| Compound | Symmetry | System | expt. | Functional | Remark | Result |
|---|---|---|---|---|---|---|
| PbGe$_{24}$Si$_{11}$O$_{72}$ | P222 | - | - | r²SCAN | - | atomic volume 15.2 Å^3/atom |
| LuZrN2 | P4/nmm | - | - | r²SCAN | - | atomic volume 12.6 Å^3/atom |
| Ir$_{4}$Si$_{3}$As$_{2}$Te$_{3}$ | P1 | (101) surface plane | - | r²SCAN+rVV10 | may be polar | specific surface energy 1.39 J/m² |
| Cs$_{2}$In$_{2}$SiSe$_{6}$ | I4/mcm | - | - | the study of doping limits (r²SCAN+rVV10, against HSE06's band edges) | - | p-type dopability limit above the valence band edge 0.91 eV; n-type doping limit (E$_{CBM}$ − E$_{F}$) 0.95 eV; larger of the doping-limit offsets E$_{C}$ − E$_{lim}$(n) and E$_{lim}$(p) − E$_{V}$ 0.95 eV |
| Li2ZrN2 | P-3m1 | neutral N vacancy | - | r²SCAN+D4 | - | ΔM$_{tot}$ per vacancy 0.00 μB |
| Ta$_{3}$TeBr$_{7}$ | P3m1 | - | - | vdW-DF3-opt2 | - | formation enthalpy -0.83 eV atom⁻¹ |
| Pd$_{6}$Se | P4/mmm | - | - | GGA-PBEsol | - | atomic volume 15.5 Å^3/atom |
| CsHf$_{2}$N$_{3}$ | P6$_{3}$/mmc | - | - | r²SCAN | - | calculated density 9.65 g/cm³; energy above the lowest-energy combination of other phases 3 meV atom⁻¹; atomisation energy per atom 6.10 eV atom⁻¹ |
| Rb3Hf2I7 | C2/c | - | - | r²SCAN+rVV10 | - | formation enthalpy -1.24 eV atom⁻¹ |
| Mn$_{3}$Fe$_{7}$Ge$_{6}$ | P$\bar{6}$2m | H$_{i}$ center | - | r²SCAN | - | binding energy E$_{b}$ of one inserted H atom -0.29 eV; partial atomic volume of a single added H atom -0.2 Å³; total magnetic moment of the cell with one extra H atom relative to the pristine cell -0.84 μB; net moment loss −ΔM on addition of one H atom 0.84 μB |
| CaBeO$_{2}$ | P3$_{1}$21 | - | - | r²SCAN | - | K$_{0}$ 144 GPa |
| Ca$_{3}$TeSe$_{2}$ | P6$_{3}$/mmc | - | - | r²SCAN+rVV10 | - | formation enthalpy -2.17 eV atom⁻¹ |
| Ba$_{2}$Hf$_{6}$N$_{9}$ | P$\bar{3}$1m | - | - | r²SCAN | - | formation enthalpy -1.75 eV atom⁻¹ |
| Hf4AlBi2N2 | P6_3/mmc | - | - | r²SCAN+rVV10 | - | formation enthalpy -1.01 eV atom⁻¹ |
| La$_{2}$NF | R$\bar{3}$m | (0001) surface plane | - | RPBE | - | RPBE molecular adsorption energy of N$_{2}$ -1.26 eV |
| CuHgBeAlTe$_{4}$ | P222$_{1}$ | - | - | r²SCAN+rVV10 | - | net magnetization 0.00 μ_B/atom |
| CsThCuPo3 | Pnma | (101) surface | - | r²SCAN+rVV10 | - | ionization potential 4.12 eV |
| HfPo$_{4}$Te | Cmcm | - | - | r²SCAN+D4 | - | atomic volume 36.8 Å^3/atom |
| ScAlTeS$_{2}$ | C2/m | - | - | HSE06+D3 | - | net magnetization 0.00 μ_B/atom |
| Ge$_{2}$MoO$_{6}$ | C2/c | - | - | r²SCAN+U | - | calculated bandgap energy 1.42 eV |
| AgBi2SbO4(TeO3)2 | P-1 | - | - | HSE | - | calculated E$_{g}$ (direct) 3.95 eV; calculated E$_{gap}$ with SO coupling 3.71 eV; calculated density 7.42 g/cm³; energy above the lowest-energy combination of other phases 50 meV atom⁻¹ |
| Ba$_{2}$ThZrO$_{6}$ | P2$_{1}$/c | - | - | HSE | - | atomic volume 16.4 Å^3/atom |
| 2H-GaP | - | - | GaP (sphalerite, F-43m): cohesive energy = 3.69 eV per atom (298 K, atomization enthalpy, mass spectroscopy); GaP (zinc blende, F-43m): density = 4.138 g/cm³ | r²SCAN | - | calculated density 4.13 g/cm³; energy above the lowest-energy combination of other phases 10 meV atom⁻¹; atomisation energy per atom 3.63 eV atom⁻¹ |
| TaWReC$_{2}$N | Amm2 | - | - | r²SCAN | - | net magnetization 0.00 μ_B/atom |
| GdAg$_{7}$Mn$_{7}$InF$_{48}$ | P1 | - | - | r²SCAN+U | the magnetic order is undecided | maximum atomic magnetic moment μ$_{max}$ 6.83 μB; saturation magnetic polarisation J$_{s}$ 0.29 T; ferromagnetic stabilization energy relative to the lowest competing magnetic order -11 meV per magnetic atom |
| CsPrBr$_{4}$ | P4/nbm | - | - | HSE | 4f levels left out | calculated bandgap energy 3.75 eV |
| Ra$_{7}$H$_{12}$Cl$_{2}$ | P$\bar{6}$ | V$_{H}$ center | - | the study of a defect in DD-RSH-CAM (with r²SCAN's lattice and size correction) | - | DD-RSH-CAM donor ionisation energy E$_{CBM}$ − E$_{D}$ of the anion vacancy 1.87 eV; DD-RSH-CAM acceptor ionisation energy of the defect, measured from the valence band edge 4.65 eV; DD-RSH-CAM energy separation between the deepest defect level and the nearer of the VBM and CBM 1.87 eV |
| Na$_{3}$Li$_{3}$BeS$_{4}$ | P6$_{3}$mc | - | - | HSEsol | - | calculated E$_{g}$ (direct) 4.44 eV; calculated density 2.03 g/cm³; energy above the lowest-energy combination of other phases 35 meV atom⁻¹ |
| Ni2P | Fm-3m | (111) surface | - | r²SCAN | on (111), nearest to Ni | E$_{a}$(H$_{2}$O(g) dissociative adsorption, r2SCAN) 1.02 eV; dissociation barrier of adsorbed H$_{2}$O (r2SCAN) 1.46 eV; transition-state energy E$_{TS}$ for dissociative adsorption of H$_{2}$O (r²SCAN) 1.02 eV; adsorption energy ΔE$_{ads}$ of H$_{2}$O dissociated into neighboring fragments, calculated with r2SCAN 0.93 eV |
| Mg$_{3}$Al$_{2}$As$_{4}$ | P$\bar{4}$2m | - | - | r²SCAN | - | net magnetization 0.00 μ_B/atom |
| Ba$_{3}$SrO$_{4}$ | Pm$\bar{3}$m | - | - | HSE | - | calculated E$_{g}$ (direct) 3.45 eV; calculated E$_{gap}$ with SO coupling 3.34 eV; calculated density 5.78 g/cm³; energy above the lowest-energy combination of other phases 34 meV atom⁻¹ |
| Ag$_{2}$UW$_{2}$O$_{10}$ | Pnma | - | - | r²SCAN | - | K$_{0}$ 86 GPa |